First-principles data

According to r2SCAN+rVV10, an O atom (in Cl4MoO; bonded to Mo, and to Si of the surface) of reacted MoOCl4 (inserted into a surface Si-O bond) on dehydrated amorphous SiO2 with strained, exposed Si sites and 1.4 free OH/nm² (coverage 0.69 per nm²) (remark: one small patch, and a learned potential made the glass; the surface is metastable, as it has a lower form; other products may be lower) has a bond length O-Mo of 1.85 Å, a bond length O-Si (to the surface) of 1.65 Å and a height above the adsorbate-free surface's top heavy atom of 0.3 Å.